DFT results

Crystal & Space group & Case & Functional & Formation enthalpy [eV] \\
\hline
titanium (Ti) & Fm-3m & point defect H_i×, 27-atom supercell, elemental reference states & PET-OMAD-S (machine-learned potential) & -0.8 \\